Formula; Functional; Remark; Result
reaction Mo((CH3)3CN)(NH2)* → Mo((CH3)3CN)(NH)* + H* on Mo/N-terminated β-Mo2N(001); harmonic transition-state theory on RPBE//rev-vdW-DF2; the program warned about an electronic state; "log10 of the forward rate constant in s⁻¹ (200 °C) 2.6; log10 of the forward rate constant in s⁻¹ (300 °C) 4.4; log10 of the forward rate constant in s⁻¹ (400 °C) 5.7; log10 of the backward rate constant in s⁻¹ (300 °C, per site at unit coverages) 2.8"
step in which adsorbed MoBr4 and adsorbed SiI3 react to give adsorbed MoBr3 and adsorbed SiBrI3 on Si-terminated Mo3Si(110); harmonic transition-state theory on rev-vdW-DF2; this method missed its lab check on barriers; "log10 of the forward rate constant in s⁻¹ (200 °C, per site at unit coverages) 1.4; log10 of the forward rate constant in s⁻¹ (300 °C, per site at unit coverages) 3.4; log10 of the forward rate constant in s⁻¹ (400 °C, per site at unit coverages) 4.7; log10 of the backward rate constant in s⁻¹ (300 °C, per site at unit coverages) 1.3"